Calculated properties

At the WC level, tetragonal Sr2ZrSnO6 in P4/mmm, no. 123 (remark: doubtful: it includes the strain energy of another functional's geometry) shows a formation energy from the elements of -2.8 eV per atom. At the SevenNet-0 (machine-learned potential) level, Ni2InSb in Pmn21 (+3.6% shear strain between [001] and [010]) shows an E_strain of 1.470 meV per atom and a shear stress of 0.809 GPa.